{"formula": "Au3 Cu1 Sn3", "sg": "R-3", "xc": "vdW-DF3-opt1", "remark": "doubtful: it includes the strain energy of another functional's geometry", "formation energy from the elements [eV/atom]": -0.05}
{"formula": "Au1 N3 Ti4", "sg": "P63/mmc", "xc": "r2SCAN meta-GGA", "formation energy from the elements [eV/atom]": -1.60}
{"formula": "YAgSi", "sg": "Pnma", "xc": "HSE06 hybrid DFT", "remark": "doubtful: it includes the strain energy of another functional's geometry", "formation energy from the elements [eV/atom]": -0.66}
{"formula": "Al7 As1 Ga1 P7", "sg": "Cm", "xc": "r2SCAN meta-GGA", "formation energy from the elements [eV/atom]": -0.70}
{"formula": "As2 Au1 Ba2 Cu1", "sg": "P-6m2", "xc": "GGA-PBEsol", "formation energy from the elements [eV/atom]": -0.84}
{"formula": "Y2Mn2ReNiSi4", "sg": "I-4", "xc": "SevenNet-l3i5 (machine-learned potential)", "formation energy from the elements [eV/atom]": -0.66}
{"formula": "Ga4 Mg2 Y1", "sg": "C2/c", "xc": "GGA-PBEsol", "formation energy from the elements [eV/atom]": -0.37}
{"formula": "Ba1 Mg1 O6 Zr2", "sg": "I-42m", "xc": "SevenNet-0+D3(BJ) (machine-learned potential)", "formation energy from the elements [eV/atom]": -3.09}